Relaxed structures from a DFT study of P on C's site at the Si core of the 90° Shockley partial in SiC (F-43m)

They can include metastable forms and reference structures, such as a clean host or a free molecule. Learned potentials proposed many of the starting structures, and made any amorphous part.

The defect in the dipole's cell (C287PSi288, charge -1), relaxed in r2SCAN:
576
Lattice="15.0888 -15.1411 0.0158 16.9147 15.1411 -0.0209 0 0 12.3218" pbc="T T T"
Si 13.832 -9.778 0.009
C 8.439 -7.896 0.015
C 13.82 -7.885 0.006
C 15.645 -5.363 0.005
C 20.924 -5.378 0.005
Si 22.696 -4.784 0.021
Si 17.431 -4.728 0.003
C 22.753 -2.9 0.023
C 27.843 -2.919 0.007
C 17.545 -2.841 -0.001
Si 2.861 -2.193 0.01
C 2.61 -0.305 0.029
C 14.317 -0.306 0.003
Si 0.803 0.324 0.002
Si 6.024 0.387 0.001
C 16.291 2.218 -0.002
C 27.265 2.154 0.005
Si 18.089 2.845 -0.006
Si 29.04 2.826 -0.008
Si 12.832 2.898 -0.001
C 18.159 4.738 0
C 23.547 4.678 0.028
C 12.868 4.764 0.005
Si 25.348 5.319 0.002
Si 14.634 5.376 0.002
Si 19.951 5.354 0.004
C 9.338 7.241 -0.004
C 14.636 7.255 0.005
C 19.965 7.255 0.002
Si 11.103 7.85 0.019
Si 16.401 7.886 -0.001
Si 21.752 7.883 0.005
C 11.08 9.713 0.047
C 16.36 9.775 -0.005
C 21.725 9.79 -0.004
Si 12.825 10.352 0.005
Si 18.123 10.408 -0.008
C 18.022 12.299 -0.015
Si 14.466 12.906 -0.018
Si 10.925 0.491 0.139
Si 23.54 2.752 0.065
Si 24.521 -2.325 0.17
C 25.057 -0.501 0.605
Si 8.814 0.493 1.158
C 26.59 -0.497 1.316
P 9.439 -2.705 1.422
C 13.049 -12.938 1.546
Si 14.809 -12.294 1.549
C 14.734 -10.406 1.548
C 20.027 -10.361 1.529
Si 16.501 -9.766 1.547
C 11.13 -7.901 1.547
C 16.487 -7.882 1.545
C 21.773 -7.879 1.536
Si 12.928 -7.258 1.549
Si 23.544 -7.292 1.549
Si 18.257 -7.244 1.543
C 12.969 -5.355 1.549
C 18.29 -5.365 1.543
C 7.519 -5.341 1.548
Si 9.358 -4.903 1.514
Si 14.779 -4.725 1.546
Si 20.063 -4.747 1.545
C 20.151 -2.866 1.539
C 14.899 -2.835 1.549
Si 16.712 -2.198 1.541
Si 11.605 -2.07 1.539
C 22.175 -0.381 1.49
C 16.952 -0.313 1.526
Si 18.77 0.316 1.497
Si 30.168 0.311 1.51
C 3.255 2.233 1.531
C 13.668 2.24 1.542
C 18.968 2.204 1.528
C 8.448 2.311 1.459
Si 20.796 2.803 1.533
Si 4.976 2.913 1.514
Si 10.203 2.944 1.524
Si 15.444 2.86 1.541
C 15.504 4.745 1.542
C 20.846 4.707 1.542
C 26.242 4.659 1.539
C 10.219 4.793 1.537
Si 6.694 5.407 1.505
Si 11.992 5.379 1.544
Si 17.282 5.371 1.54
C 22.655 7.237 1.55
C 17.292 7.263 1.54
Si 13.748 7.871 1.547
Si 19.071 7.891 1.54
C 13.712 9.748 1.548
C 19.039 9.79 1.536
Si 15.459 10.393 1.536
Si 20.816 10.43 1.535
C 15.366 12.28 1.523
Si 17.102 12.931 1.523
C 16.883 14.822 1.517
Si 11.13 -9.814 1.551
Si 7.525 -7.271 1.558
C 23.54 -5.445 1.558
Si 25.289 -4.84 1.624
C 3.816 -2.81 1.556
Si 21.923 -2.269 1.553
Si 26.962 -2.332 1.554
Si 5.589 -2.132 1.567
C 5.335 -0.247 1.606
C 11.812 -0.242 1.6
Si 3.472 0.35 1.562
Si 13.555 0.361 1.565
Si 26.264 2.722 1.552
Si 22.648 5.317 1.568
C 11.988 7.242 1.556
C 25.262 -2.997 1.715
C 24.383 2.105 1.656
Si 23.919 0.232 1.868
C 9.09 -0.255 2.913
C 29.275 -0.338 3.01
Si 21.342 0.271 3.019
Si 27.398 0.262 2.963
Si 7.577 2.952 3.009
C 7.578 4.804 3.038
C 15.711 -12.925 3.088
Si 17.459 -12.281 3.091
C 12.048 -10.428 3.09
C 17.391 -10.399 3.086
Si 13.83 -9.782 3.087
Si 19.145 -9.754 3.08
C 8.439 -7.897 3.098
C 13.82 -7.889 3.087
C 19.127 -7.884 3.082
Si 10.244 -7.267 3.098
Si 15.604 -7.252 3.086
Si 20.891 -7.269 3.079
C 15.645 -5.365 3.086
C 20.901 -5.413 3.084
C 10.268 -5.344 3.094
Si 22.666 -4.844 3.091
Si 6.643 -4.653 3.103
Si 12.095 -4.712 3.09
Si 17.431 -4.728 3.083
C 22.676 -3.019 3.088
C 27.845 -2.905 3.102
C 12.221 -2.806 3.124
C 17.543 -2.844 3.082
C 6.601 -2.67 3.117
Si 2.856 -2.195 3.09
Si 14.082 -2.184 3.109
Si 19.329 -2.218 3.078
C 2.619 -0.304 3.085
C 14.328 -0.304 3.117
C 19.554 -0.331 3.057
Si 0.816 0.325 3.069
Si 16.128 0.327 3.089
Si 10.883 0.361 3.102
C 11.02 2.246 3.062
C 16.298 2.217 3.079
C 21.662 2.158 3.096
C 27.24 2.159 3.065
C 5.819 2.357 3.065
Si 18.096 2.844 3.074
Si 29.028 2.816 3.06
Si 12.802 2.859 3.078
C 12.851 4.739 3.083
C 18.164 4.739 3.078
C 23.545 4.677 3.129
Si 25.348 5.316 3.088
Si 9.343 5.4 3.072
Si 14.625 5.364 3.082
Si 19.958 5.357 3.082
C 14.63 7.246 3.085
C 9.337 7.252 3.081
C 19.975 7.265 3.08
Si 11.107 7.846 3.101
Si 16.397 7.882 3.08
Si 21.766 7.897 3.087
C 11.089 9.698 3.129
C 16.358 9.771 3.076
C 21.756 9.827 3.076
Si 12.824 10.356 3.094
Si 18.12 10.406 3.074
C 18.019 12.297 3.064
Si 14.46 12.915 3.055
Si 8.472 -2.037 3.217
Si 6.009 0.508 3.216
Si 23.53 2.754 3.186
Si 24.355 -2.349 3.267
C 23.849 -0.516 3.73
Si 8.103 0.541 4.263
C 22.309 -0.501 4.404
C 26.733 -0.383 4.548
C 13.035 -12.941 4.622
Si 14.803 -12.299 4.627
C 14.731 -10.41 4.628
C 20.026 -10.36 4.628
Si 11.148 -9.792 4.634
Si 16.499 -9.77 4.626
C 11.142 -7.89 4.633
C 16.485 -7.886 4.626
C 21.775 -7.878 4.619
Si 12.935 -7.251 4.627
Si 23.544 -7.282 4.636
Si 7.541 -7.241 4.64
Si 18.254 -7.248 4.622
C 12.973 -5.355 4.626
C 18.285 -5.372 4.624
C 23.542 -5.429 4.644
C 7.546 -5.305 4.635
Si 20.057 -4.76 4.622
Si 9.36 -4.673 4.632
Si 14.78 -4.729 4.629
C 20.138 -2.889 4.621
C 3.789 -2.832 4.629
C 14.91 -2.843 4.638
Si 21.906 -2.326 4.611
Si 26.956 -2.274 4.631
Si 16.715 -2.199 4.626
Si 5.543 -2.143 4.648
C 16.955 -0.315 4.625
Si 3.411 0.34 4.645
Si 13.459 0.345 4.647
Si 18.751 0.319 4.605
Si 30.148 0.308 4.569
C 3.25 2.232 4.62
C 13.646 2.226 4.621
C 18.957 2.21 4.618
C 8.437 2.34 4.552
Si 15.434 2.849 4.617
Si 20.778 2.821 4.621
Si 26.335 2.802 4.638
Si 4.974 2.916 4.618
Si 10.201 2.908 4.601
C 15.498 4.738 4.621
C 20.843 4.723 4.627
C 26.278 4.705 4.623
C 10.217 4.771 4.609
Si 22.647 5.338 4.649
Si 6.696 5.405 4.592
Si 11.988 5.371 4.626
Si 17.279 5.365 4.619
C 11.987 7.236 4.638
C 17.29 7.258 4.62
C 22.663 7.258 4.63
Si 13.748 7.866 4.627
Si 19.069 7.885 4.62
C 13.714 9.741 4.627
C 19.033 9.781 4.614
Si 15.459 10.395 4.615
Si 20.808 10.419 4.617
C 15.365 12.285 4.601
Si 17.103 12.932 4.601
C 16.884 14.824 4.582
Si 25.298 -4.828 4.683
C 25.276 -2.977 4.739
C 9.402 -2.738 4.67
Si 11.312 -2.143 4.664
C 5.156 -0.278 4.681
C 11.59 -0.264 4.696
C 24.555 2.139 4.742
Si 24.986 0.258 4.954
C 7.821 -0.278 5.966
Si 21.516 0.262 6.05
Si 8.32 -2.135 6.131
C 19.644 -0.335 6.104
C 29.358 -0.342 6.124
Si 27.564 0.261 6.081
C 21.693 2.161 6.138
C 5.871 2.262 6.142
Si 7.585 2.945 6.104
C 7.576 4.797 6.128
Si 9.345 5.39 6.147
C 18.02 12.299 6.147
Si 14.465 12.906 6.142
C 15.704 -12.926 6.169
Si 17.452 -12.28 6.17
C 12.053 -10.421 6.173
C 17.391 -10.395 6.166
Si 13.833 -9.778 6.171
Si 19.143 -9.736 6.16
C 8.442 -7.884 6.179
C 13.821 -7.885 6.169
C 19.133 -7.866 6.162
Si 15.606 -7.251 6.167
Si 10.24 -7.247 6.168
Si 20.902 -7.249 6.16
C 15.645 -5.365 6.169
C 20.925 -5.378 6.166
C 10.271 -5.332 6.154
Si 22.697 -4.784 6.182
Si 6.596 -4.696 6.177
Si 12.094 -4.714 6.165
Si 17.431 -4.729 6.166
C 22.754 -2.9 6.184
C 27.842 -2.919 6.167
C 6.519 -2.8 6.173
C 12.203 -2.824 6.165
C 17.547 -2.843 6.166
Si 2.859 -2.194 6.174
Si 14.046 -2.196 6.168
Si 19.341 -2.215 6.154
C 2.607 -0.306 6.19
C 14.305 -0.312 6.166
Si 0.803 0.323 6.163
Si 16.106 0.327 6.153
Si 6.045 0.368 6.177
C 16.287 2.216 6.159
C 27.265 2.154 6.166
C 11.076 2.345 6.154
Si 18.087 2.845 6.156
Si 23.541 2.756 6.226
Si 29.04 2.826 6.155
Si 12.832 2.898 6.161
C 18.158 4.738 6.161
C 23.55 4.683 6.19
C 12.87 4.765 6.166
Si 25.35 5.329 6.166
Si 14.634 5.376 6.163
Si 19.952 5.355 6.166
C 9.338 7.243 6.157
C 14.636 7.255 6.166
C 19.967 7.256 6.163
Si 11.103 7.851 6.18
Si 16.401 7.886 6.16
Si 21.755 7.887 6.168
C 11.08 9.713 6.207
C 16.36 9.774 6.156
C 21.728 9.792 6.158
Si 12.825 10.353 6.166
Si 18.123 10.408 6.154
Si 24.521 -2.325 6.331
Si 10.923 0.497 6.301
C 25.058 -0.501 6.766
Si 8.823 0.511 7.323
C 26.591 -0.497 7.477
C 9.413 -2.738 7.613
C 8.449 2.324 7.625
C 13.049 -12.939 7.706
Si 14.809 -12.294 7.709
C 14.735 -10.407 7.708
C 20.026 -10.361 7.688
Si 11.129 -9.807 7.712
Si 16.502 -9.767 7.707
C 11.13 -7.891 7.708
C 16.489 -7.884 7.706
C 21.772 -7.876 7.697
Si 12.928 -7.253 7.71
Si 23.544 -7.291 7.71
Si 7.543 -7.233 7.72
Si 18.258 -7.244 7.703
C 12.965 -5.353 7.71
C 18.292 -5.367 7.704
C 23.54 -5.445 7.719
C 7.548 -5.298 7.71
Si 9.367 -4.668 7.674
Si 14.773 -4.726 7.707
Si 20.064 -4.748 7.706
C 20.155 -2.866 7.7
C 3.814 -2.81 7.716
C 14.886 -2.838 7.71
Si 21.925 -2.269 7.714
Si 26.962 -2.332 7.715
Si 16.703 -2.2 7.702
Si 5.598 -2.141 7.729
Si 11.349 -2.147 7.688
C 22.177 -0.38 7.651
C 16.946 -0.314 7.687
Si 3.47 0.348 7.72
Si 13.515 0.33 7.723
Si 18.767 0.315 7.658
Si 30.168 0.31 7.67
C 3.255 2.233 7.691
C 13.655 2.222 7.702
C 18.967 2.204 7.689
Si 26.265 2.726 7.713
Si 20.797 2.807 7.694
Si 4.976 2.913 7.673
Si 10.206 2.948 7.685
Si 15.435 2.851 7.701
C 15.5 4.739 7.703
C 20.849 4.713 7.704
C 26.243 4.664 7.7
C 10.221 4.797 7.698
Si 22.654 5.329 7.729
Si 6.692 5.411 7.666
Si 11.993 5.38 7.705
Si 17.279 5.368 7.701
C 11.988 7.243 7.717
C 17.291 7.261 7.701
C 22.667 7.254 7.71
Si 13.748 7.871 7.707
Si 19.071 7.89 7.701
C 13.711 9.748 7.709
C 19.038 9.789 7.696
Si 15.459 10.393 7.696
Si 20.816 10.431 7.696
C 15.363 12.279 7.683
Si 17.098 12.93 7.683
C 16.88 14.821 7.677
Si 25.289 -4.839 7.785
C 5.324 -0.253 7.768
C 11.766 -0.294 7.753
C 24.384 2.108 7.817
C 25.262 -2.997 7.875
Si 23.92 0.233 8.029
C 9.099 -0.271 9.049
Si 27.398 0.262 9.123
C 15.709 -12.925 9.248
C 12.05 -10.429 9.246
C 17.391 -10.399 9.246
Si 13.831 -9.782 9.247
Si 19.144 -9.753 9.239
C 13.822 -7.889 9.246
C 19.128 -7.883 9.242
Si 15.605 -7.253 9.245
Si 20.891 -7.268 9.24
Si 10.237 -7.237 9.243
C 15.646 -5.366 9.244
C 20.901 -5.413 9.246
C 10.258 -5.307 9.233
Si 12.083 -4.705 9.25
Si 17.432 -4.729 9.242
C 22.677 -3.018 9.25
C 17.545 -2.846 9.238
Si 2.848 -2.196 9.243
Si 19.329 -2.218 9.236
Si 8.606 -2.1 9.157
C 2.612 -0.304 9.243
C 19.554 -0.331 9.216
C 29.275 -0.339 9.171
Si 0.813 0.325 9.228
Si 16.116 0.324 9.247
Si 21.343 0.272 9.179
C 11.02 2.242 9.221
C 16.293 2.214 9.239
C 27.241 2.159 9.225
C 5.816 2.362 9.224
Si 18.093 2.842 9.234
Si 29.029 2.815 9.219
Si 12.799 2.855 9.237
Si 7.575 2.961 9.168
C 12.85 4.737 9.244
C 18.163 4.738 9.239
C 7.576 4.811 9.199
Si 25.35 5.324 9.247
Si 9.343 5.402 9.233
Si 14.624 5.362 9.242
Si 19.959 5.358 9.243
C 14.629 7.245 9.245
C 9.337 7.254 9.242
C 19.976 7.266 9.241
Si 16.396 7.881 9.241
Si 21.769 7.902 9.246
C 16.356 9.77 9.237
C 21.758 9.83 9.237
Si 18.118 10.405 9.233
C 18.013 12.296 9.222
Si 14.46 12.915 9.216
Si 17.457 -12.281 9.25
C 8.441 -7.886 9.257
Si 22.666 -4.843 9.252
Si 6.647 -4.638 9.252
C 27.845 -2.906 9.263
C 12.169 -2.806 9.26
C 6.633 -2.666 9.251
Si 14.039 -2.188 9.25
C 14.311 -0.309 9.273
Si 10.88 0.354 9.252
C 21.663 2.16 9.257
Si 23.531 2.758 9.346
C 23.547 4.682 9.289
Si 11.107 7.846 9.262
C 11.089 9.698 9.29
Si 12.824 10.356 9.255
Si 24.356 -2.348 9.428
Si 6.002 0.512 9.362
C 23.849 -0.515 9.89
Si 8.098 0.542 10.375
C 22.309 -0.5 10.564
C 9.392 -2.736 10.748
C 26.733 -0.383 10.708
Si 30.147 0.308 10.73
C 8.437 2.338 10.7
C 16.884 14.824 10.743
C 13.035 -12.941 10.782
Si 14.803 -12.299 10.787
C 14.731 -10.41 10.789
C 20.025 -10.356 10.789
Si 11.149 -9.794 10.786
Si 16.499 -9.77 10.787
C 11.144 -7.893 10.774
C 16.485 -7.886 10.786
C 21.775 -7.877 10.781
Si 12.935 -7.251 10.783
Si 23.544 -7.282 10.798
Si 7.54 -7.242 10.797
Si 18.254 -7.248 10.783
C 12.973 -5.355 10.782
C 18.285 -5.372 10.784
C 23.542 -5.428 10.805
C 7.545 -5.305 10.793
Si 20.057 -4.76 10.783
Si 25.298 -4.827 10.845
Si 9.358 -4.675 10.775
Si 14.78 -4.729 10.784
C 20.138 -2.889 10.781
C 3.78 -2.832 10.776
C 14.91 -2.843 10.775
Si 21.906 -2.326 10.772
Si 26.956 -2.274 10.793
Si 16.715 -2.199 10.776
Si 5.527 -2.14 10.766
Si 11.313 -2.143 10.812
C 5.148 -0.274 10.83
C 16.954 -0.315 10.781
Si 3.404 0.342 10.8
Si 13.458 0.345 10.806
Si 18.751 0.319 10.763
C 3.247 2.234 10.779
C 13.645 2.226 10.782
C 18.957 2.209 10.777
Si 15.434 2.848 10.778
Si 20.778 2.821 10.782
Si 26.335 2.802 10.797
Si 4.97 2.921 10.775
Si 10.2 2.905 10.757
C 15.498 4.738 10.782
C 20.842 4.722 10.788
C 26.278 4.704 10.781
C 10.217 4.769 10.769
Si 22.646 5.338 10.809
Si 6.695 5.406 10.753
Si 11.987 5.37 10.786
Si 17.279 5.365 10.78
C 11.987 7.236 10.798
C 17.289 7.257 10.78
C 22.662 7.258 10.791
Si 13.748 7.865 10.787
Si 19.068 7.885 10.78
C 13.714 9.74 10.788
C 19.031 9.78 10.774
Si 15.459 10.395 10.776
Si 20.806 10.419 10.772
C 15.364 12.285 10.762
Si 17.102 12.932 10.761
C 25.277 -2.976 10.901
C 11.588 -0.264 10.856
C 24.555 2.139 10.902
Si 24.986 0.258 11.114
Si 8.171 -2.053 12.052
C 7.792 -0.23 12.081
Si 21.515 0.261 12.21
Si 27.564 0.261 12.242
C 15.704 -12.926 12.33
Si 17.451 -12.279 12.331
C 12.052 -10.421 12.33
C 17.39 -10.394 12.328
Si 19.142 -9.735 12.322
C 19.133 -7.865 12.324
Si 10.248 -7.282 12.31
Si 15.605 -7.25 12.327
Si 20.902 -7.249 12.322
C 10.284 -5.376 12.288
Si 6.59 -4.706 12.324
Si 12.107 -4.721 12.324
C 6.471 -2.803 12.302
C 12.252 -2.822 12.304
Si 14.086 -2.193 12.31
Si 19.34 -2.215 12.313
C 19.643 -0.335 12.263
C 29.358 -0.341 12.286
Si 16.115 0.33 12.311
C 21.692 2.159 12.298
C 5.864 2.271 12.3
C 11.073 2.34 12.314
Si 7.586 2.938 12.258
C 7.577 4.792 12.287
Si 9.345 5.388 12.307
